First-principles data

According to BLYP, CaGaO (P4/nmm) (on the lattice of CaGaN) has a DOS within ~0.2 eV of E_F of 0.267 states/eV per atom.
According to DFT-LDA, Ti2RuAl (Fm-3m) has a DOS within ~0.2 eV of E_F of 0.941 states/eV per atom and a mean Fermi speed of 2.296 10⁵ m/s.
According to DFT (PBEsol), TiRuPtSi2 (I-4m2) has a DOS within ~0.2 eV of E_F of 0.516 states/eV per atom, a G_VRH of 70.01 GPa, a Young's modulus E in the Hill approximation of 188.1 GPa, an elastic stiffness c11 of 300.5 GPa, an elastic stiffness c12 of 160.1 GPa and an elastic stiffness c13 of 132.5 GPa.
According to DFT (PBEsol), MoRuN (P4/nmm) (on the lattice of TaRuN) has a DOS within ~0.2 eV of E_F of 0.871 states/eV per atom, a ħω_p (directional average) of 5.490 eV, a basal-plane Drude plasma energy ħω_p of 6.306 eV, a free-carrier plasma energy in the c direction of 3.298 eV, a direction-averaged resistivity scaling figure of merit (ρ_0λ) of 6.785 10⁻¹⁶ Ω m² and a basal-plane resistivity scaling figure of merit (ρ_0λ) of 5.333 10⁻¹⁶ Ω m².
At the DFT (PBE) level, B2 WMo (Pm-3m) shows a DOS within ~0.2 eV of E_F of 0.514 states/eV per atom, a mean Fermi speed of 6.431 10⁵ m/s, a ħω_p (directional average) of 7.597 eV and a direction-averaged resistivity scaling figure of merit (ρ_0λ) of 7.073 10⁻¹⁶ Ω m².
According to PW91, WNb (Pm-3m) (on the lattice of WMo) has a DOS within ~0.2 eV of E_F of 0.533 states/eV per atom and a mean Fermi speed of 8.960 10⁵ m/s.
According to DFT (PBE), TiHfCAs (P3m1) has a DOS within ~0.2 eV of E_F of 0.742 states/eV per atom and a mean Fermi speed of 2.624 10⁵ m/s.
At the WC level, ScAuGe (P63mc) (at 5 GPa) (remark: doubtful) shows a DOS within ~0.2 eV of E_F of 0.189 states/eV per atom.
At the DFT-LDA level, Ta2IrCu (I4/mmm) shows a DOS within ~0.2 eV of E_F of 0.721 states/eV per atom and a mean Fermi speed of 4.623 10⁵ m/s.
At the DFT-LDA level, B1 CdO (-1.5% biaxial strain in the (111) plane) (remark: doubtful) shows a DOS within ~0.2 eV of E_F of 0.043 states/eV per atom.
According to DFT (PBEsol), C15 LaNi2 has a DOS within ~0.2 eV of E_F of 0.592 states/eV per atom, a ħω_p (directional average) of 3.694 eV and a direction-averaged resistivity scaling figure of merit (ρ_0λ) of 15.22 10⁻¹⁶ Ω m².
According to DFT (PBEsol), AlB2-type ZrB2 (P6/mmm) has a DOS within ~0.2 eV of E_F of 0.102 states/eV per atom, a ħω_p (directional average) of 4.433 eV, a basal-plane Drude plasma energy ħω_p of 4.509 eV, a free-carrier plasma energy in the c direction of 4.278 eV, a direction-averaged resistivity scaling figure of merit (ρ_0λ) of 22.97 10⁻¹⁶ Ω m² and a basal-plane resistivity scaling figure of merit (ρ_0λ) of 22.12 10⁻¹⁶ Ω m².
At the DFT-LDA level, SrPd2Si2 (I4/mmm) shows a DOS within ~0.2 eV of E_F of 0.557 states/eV per atom.
At the RPBE level, TaZr2TiN4 (P4/mmm) shows a DOS within ~0.2 eV of E_F of 0.406 states/eV per atom.
At the DFT (PBEsol) level, MoP (P-6m2) shows a DOS within ~0.2 eV of E_F of 0.384 states/eV per atom, a mean Fermi speed of 6.292 10⁵ m/s, a ħω_p (directional average) of 5.554 eV, a basal-plane Drude plasma energy ħω_p of 5.255 eV, a free-carrier plasma energy in the c direction of 6.108 eV and a direction-averaged resistivity scaling figure of merit (ρ_0λ) of 11.05 10⁻¹⁶ Ω m².
At the DFT (PBE) level, CaSi2 (I4/mmm) shows a DOS within ~0.2 eV of E_F of 0.414 states/eV per atom and a mean Fermi speed of 6.340 10⁵ m/s.
At the DFT (PBEsol) level, fluorite-type PtAl2 (Fm-3m) (+1.6% biaxial strain in the (110) plane) shows a DOS within ~0.2 eV of E_F of 0.395 states/eV per atom, a mean Fermi speed of 9.789 10⁵ m/s, a ħω_p (directional average) of 7.954 eV, a direction-averaged resistivity scaling figure of merit (ρ_0λ) of 8.194 10⁻¹⁶ Ω m², a strain energy per atom of 4.731 meV per atom and an average of the two in-plane principal stresses (tension taken as positive) of 2.418 GPa.
According to DFT (PBE), damiaoite (PtIn2) has a DOS within ~0.2 eV of E_F of 0.378 states/eV per atom and a mean Fermi speed of 11.36 10⁵ m/s.
At the DFT (PBEsol) level, CaSn2Sb2 (P-3m1) shows a DOS within ~0.2 eV of E_F of 0.581 states/eV per atom, a ħω_p (directional average) of 3.313 eV, a basal-plane Drude plasma energy ħω_p of 3.795 eV, a free-carrier plasma energy in the c direction of 2.030 eV, a direction-averaged resistivity scaling figure of merit (ρ_0λ) of 22.88 10⁻¹⁶ Ω m² and a basal-plane resistivity scaling figure of merit (ρ_0λ) of 18.20 10⁻¹⁶ Ω m².
At the DFT (PBEsol) level, L12 LaPd3 (Pm-3m) (-3.6% biaxial strain in the (001) plane) shows a DOS within ~0.2 eV of E_F of 0.262 states/eV per atom, a mean Fermi speed of 6.982 10⁵ m/s, a ħω_p (directional average) of 4.665 eV, a basal-plane Drude plasma energy ħω_p of 4.602 eV, a free-carrier plasma energy in the c direction of 4.790 eV and a direction-averaged resistivity scaling figure of merit (ρ_0λ) of 17.82 10⁻¹⁶ Ω m².
According to DFT (PBE), WMoBSi (P3m1) has a DOS within ~0.2 eV of E_F of 0.670 states/eV per atom and a mean Fermi speed of 3.606 10⁵ m/s.
According to r2SCAN meta-GGA, TaWMo2 (Fm-3m) has a DOS within ~0.2 eV of E_F of 0.432 states/eV per atom, a mean Fermi speed of 7.652 10⁵ m/s, a G_VRH of 120.5 GPa, a Young's modulus E in the Hill approximation of 314.5 GPa, an elastic stiffness c11 of 479.7 GPa and an elastic stiffness c12 of 163.4 GPa.
At the r2SCAN meta-GGA level, Si3NbN4 (Pm-3m) shows a DOS within ~0.2 eV of E_F of 0.414 states/eV per atom, a G_VRH of 74.13 GPa, a Young's modulus E in the Hill approximation of 197.9 GPa, an elastic stiffness c11 of 339.0 GPa, an elastic stiffness c12 of 129.9 GPa and an elastic stiffness c44 of 58.72 GPa.
At the r2SCAN meta-GGA level, cubic Laves phase Pt2La shows a DOS within ~0.2 eV of E_F of 0.359 states/eV per atom.